Task: estimate the HSE06 result for a C atom occupying a La lattice site (CLa) in hexagonal La2O3 [#164] (overall spin moment 1 μB when the defect charge is -4, 0 μB when it is -5) (remark: the same atoms are lower as another defect; an unsure charge correction; the host also self-traps holes; such values missed their lab check).
Answer: emission width at 0 K (hole capture at charge -5) 0.42 eV

Q: What does HISS give for a N atom occupying an O lattice site (NO) in ordered Hf0.5Zr0.5O2 [#7] (2Hf+2Zr-coordinated O site (mean 2.19 Å), net spin polarization 0 μB in the +5 charge state and 1 μB in the +4 charge state, +5 state taken in its metastable configuration) (remark: it has rearranged away from the named sites; one charge is never the lowest (negative U); an unsure charge correction; a lower structure may be missing; such values missed their lab check)?
A: The emission width at 0 K (electron capture at charge +5) is 0.61 eV.

Task: estimate the HSE06 result for a Tc atom occupying a Zr lattice site (TcZr) in monoclinic ZrO2 [#14] (overall spin moment 2 μB when the defect charge is +1, 3 μB when it is 0) (remark: the host also self-traps holes; such values missed their lab check).
Answer: emission width at 0 K (hole capture at charge 0) 0.45 eV

Task: estimate the HISS result for the Se-S pair (SeSi–SSi) in diamond cubic Si (overall spin moment 1 μB when the defect charge is +1, 0 μB when it is 0) (remark: depends on the cell's size; such values missed their lab check).
Answer: emission width at 0 K (electron capture at charge +1) 0.04 eV and emission width at 0 K (hole capture at charge 0) 0.04 eV

Task: estimate the DD-r2SCAN result for an As atom occupying an O lattice site (AsO) in wurtzite ZnO (spin-polarized, total moment 1 μB at charge state +2 and 2 μB at charge state +1, not the lowest-energy structure but a metastable one at charge state +2) (remark: one charge is never the lowest (negative U); a lower electronic state was found; such values missed their lab check).
Answer: emission width at 0 K (electron capture at charge +2) 0.37 eV

Q: What does HSE06 give for a S-on-Zn antisite (SZn) in zincblende ZnS [#216] (overall spin moment 0 μB when the defect charge is +2, 1 μB when it is +1) (remark: the spin is unsure; a lower electronic state was found; such values missed their lab check)?
A: The emission width at 0 K (electron capture at charge +2) is 0.28 eV.

Q: What does HSE06 give for Ti on Si's site next to interstitial H in beta-Si3N4 [P63/m] (net spin 1 μB at charge 0 and 0 μB at charge -1, in a metastable form at charge -1) (remark: a lower electronic state was found; such values missed their lab check)?
A: The emission width at 0 K (hole capture at charge -1) is 0.63 eV.

Task: estimate the HISS result for N on O's site next to Sn on Ga's site in InGaZnO4 [P2/m] (with its cations ordered, on the O site with 2 Ga + 2 Zn neighbours at a mean 2.03 Å, net spin 1 μB at charge +1 and 0 μB at charge 0, in a metastable form at charge 0) (remark: such values missed their lab check).
Answer: emission width at 0 K (electron capture at charge +1) 0.48 eV and emission width at 0 K (hole capture at charge 0) 0.45 eV

Task: estimate the r2SCAN result for B on Si's site next to a vacancy of Si in zinc-blende SiGe [F-43m] (an ordered alloy, net spin 0 μB at charge +1 and 1 μB at charge 0) (remark: the same atoms are lower as another defect; one charge would lose its carrier to a band; such values missed their lab check).
Answer: emission width at 0 K (electron capture at charge +1) 0.06 eV

Q: What does DD-r2SCAN give for Sc on Si's site in Si2N2O [Cmc21] (net spin 2 μB at charge +1 and 1 μB at charge 0) (remark: such values missed their lab check)?
A: The emission width at 0 K (electron capture at charge +1) is 0.70 eV.

Q: What does DD-r2SCAN give for the Zr-Zr pair (ZrHf–ZrHf) in monoclinic HfO2 [#14] (overall spin moment 0 μB when the defect charge is 0, 1 μB when it is -1) (remark: the host also self-traps holes; such values missed their lab check)?
A: The emission width at 0 K (hole capture at charge -1) is 0.54 eV.

Task: estimate the HSE06 result for Zn on Al's site next to interstitial H in alpha-Al2O3 [R-3c] (net spin 1 μB at charge -1 and 0 μB at charge -2) (remark: one charge is never the lowest (negative U); the pair isn't bound at some charges; such values missed their lab check).
Answer: emission width at 0 K (hole capture at charge -2) 0.77 eV